{"formula": "4H-silicon carbide", "sg": "P6_3mc", "case": "W substitutional on Si, 4H polytype, charge -1, spin 3/2, on the hexagonal site of Si, about C3v symmetry, nucleus: C with 4 Si at 1.88 to 1.91 Å, 4.74 Å from the atom with the most spin, mean of 3 alike", "xc": "DD-PBE0 on HSE06 geometries", "isotropic ¹³C hyperfine coupling constant [MHz]": 11.7, "b(¹³C) (where A∥ = a + 2b) [MHz]": 0.57, "site spin magnetisation (Voronoi-cell integration) [electrons]": 0.021}